DFT results

Hg2Mg2Se3Te (space group P-4m2); MS1; enthalpy of formation -0.78 eV per atom
TiCu2Ga (space group P4/mmm); HSEsol (remark: doubtful: it relaxed to a cell whose proportions differ from the given one's by over 8%); V/N 13.6 Å³ per atom
ScRhNi2 (space group P4/mmm, no. 123), on the lattice of ScRhPt2; GGA-PBEsol; net spin moment 0.23 Bohr magnetons per atom
Hf6NiGe2 (space group P-62m, no. 189); PET-OMat-S (machine-learned potential); K0 127 GPa
Na2SbInTe4 (space group P2/m, no. 10); r²SCAN; enthalpy of formation -0.62 eV per atom
NbVO5 (space group Pmn21, no. 31), +1.6% biaxial strain in the (001) plane; vdW-DF3-opt1; V/N 13.3 Å³ per atom
Ta2NbMoP4 (space group Pmm2, no. 25); GGA-PBEsol; ΘD (elastic) 509.4 K
MoTiSiGe3 (space group C2, no. 5), -2.25% biaxial strain in the (010) plane; optB88-vdW; density of states N(E) averaged over approximately EF ± 0.2 eV 0.351 states/eV per atom; energy difference ΔE with respect to the unstrained lattice 14.28 meV atom⁻¹; average in-plane stress (σxx + σyy)/2 (tensile > 0) -7.050 GPa